Computed values

With revPBE+D3(BJ), we obtain for the (110) surface of CGeSi2 (space group #31) (9.2 Å film) (remark: doubtful: it includes the strain energy of another functional's geometry) a surface energy of 1.8 J/m2. With PBE+D3(BJ), we obtain for the (10-10) surface of hexagonal GaInO3 (11.5 Å film) (remark: doubtful: it includes the strain energy of another functional's geometry) a surface energy of 1.2 J/m2. Calculations on the (001) surface of Mo2W (space group #63) (8.9 Å film) with DFT-r2SCAN (remark: doubtful: it includes the strain energy of another functional's geometry) yield a surface energy of 3.2 J/m2. Calculations on the (110) surface of InN2Sc (space group #123) (4.6 Å film) with SevenNet-0 (machine-learned potential) yield a surface energy of 0.8 J/m2. With DFT (LDA), we obtain for the (110) surface of L10 NiPt (space group #123) (5.7 Å film) (remark: doubtful: it includes the strain energy of another functional's geometry) a surface energy of 2.7 J/m2. With DFT-PBEsol, we obtain for the (110) surface of C2TaZr (space group #123) (4.6 Å film) a surface energy of 1.9 J/m2. Calculations on the (001) surface of B1 MgSe (8.2 Å film) with SCAN (remark: doubtful: it includes the strain energy of another functional's geometry) yield a surface energy of 0.4 J/m2. Calculations on the (10-10) surface of NiRuSi (space group #189) (11.5 Å film) with DFT-r2SCAN yield a surface energy of 2.2 J/m2. Calculations on the (11-20) surface of Ag2CoSn2 (space group #187) (4.4 Å film) with PET-OMat-S (machine-learned potential) yield a surface energy of 0.8 J/m2. With PET-MAD-S 1.6 (machine-learned potential), we obtain for the (11-20) surface of Cu2CdSn (space group P-6m2) (4.2 Å film) a surface energy of 0.9 J/m2. Calculations on the (001) surface of ReSTe (space group F-43m) (5.0 Å film) with DFT (LDA) (remark: doubtful: it includes the strain energy of another functional's geometry) yield a surface energy of 0.9 J/m2. Calculations on the (100) surface of TiW (space group #65) (11.0 Å film) with EAM (force field) yield a surface energy of 2.3 J/m2.